{"compound": "lead selenide (PbSe)", "system": "2D slab, 2L, parallel, top-layer Pb over bottom-layer Se", "method": "rev-vdW-DF2", "remark": "doubtful", "electron affinity [eV]": 5.95}
{"compound": "PbMgSe₂", "space_group": "No. 186", "method": "PET-OMAD-S (machine-learned potential)", "highest zone-centre vibration of the computed cell [cm⁻¹]": 270.9}
{"compound": "Au₃CuSb₄", "space_group": "No. 10", "method": "LDA (VWN)", "theoretical band gap [eV]": 0.00}
{"compound": "HfVCN", "space_group": "No. 123", "method": "PBEsol", "remark": "doubtful", "volume [Å³ per atom]": 10.4}
{"compound": "PtNiSi", "space_group": "No. 216", "method": "PBEsol", "volume [Å³ per atom]": 13.8}
{"compound": "HfZrCN", "space_group": "No. 156", "method": "PBEsol", "remark": "doubtful: it includes the strain energy of another functional's geometry", "energy of formation [eV per atom]": -1.33}
{"compound": "platinum ditelluride (PtTe₂)", "system": "2D slab", "method": "r2SCAN", "electron affinity [eV]": 4.09}
{"compound": "cadmium fluoride (CdF₂)", "system": "2D slab, parallel-stacked bilayer with F directly above non-interfacial F", "method": "HSEsol", "ionization potential [eV]": 10.41}
{"compound": "HfZrGeSiS2", "space_group": "Pmm2", "system": "1 + 1 superlattice", "method": "PET-OMat-S (machine-learned potential)", "shear modulus (Hill average) [GPa]": 84.30, "Young's modulus (Hill average) [GPa]": 206.4, "highest zone-centre vibration of the computed cell [cm⁻¹]": 310.5}
{"compound": "K2PtSeS", "space_group": "Pmmm", "system": "1 + 1 superlattice", "method": "GW (G0W0@PBEsol)", "theoretical band gap [eV]": 2.32}
{"compound": "WSSe", "system": "2D slab, 2L, parallel, top-layer S over bottom-layer Se", "method": "HSE06@PBE", "theoretical band gap [eV]": 1.66}
{"compound": "CoPt", "space_group": "No. 123", "system": "(3+3) SL", "method": "PBE", "density of states within about 0.4 eV of the Fermi level [states/eV per atom]": 1.220, "spin polarisation near the Fermi level [%]": -46.60, "largest spin moment on one atom [μB]": 1.927, "experiment": "CoPt (CuAuI type, P4/mmm): ordered moment 1.6 μB (for Co, ordered)"}
{"compound": "MnSSe", "space_group": "No. 10", "method": "LDA", "net moment [μB per atom]": 0.87}
{"compound": "PbFCl-type BaFBr", "method": "PBEsol", "density [g/cm³]": 5.355, "mean distance to the nearest neighbour [Å]": 2.882, "lattice constant a [Å]": 4.455, "lattice constant c [Å]": 7.381, "mean distance from Br to its 9 nearest neighbours [Å]": 3.390, "experiment": "density 4.96 g/cm³ (tetragonal), a = 4.508, c = 7.441 Å (PbFCl type, single crystal, X-ray diffraction)"}
{"compound": "AlGaN₂", "space_group": "No. 156", "system": "(1+1) SL", "method": "SevenNet-0+D3(BJ) (machine-learned potential)", "volume [Å³ per atom]": 10.9}
{"compound": "In₄P₂SbAs", "space_group": "No. 115", "system": "(2+2) SL", "method": "PET-OMat-S (machine-learned potential)", "volume [Å³ per atom]": 29.6}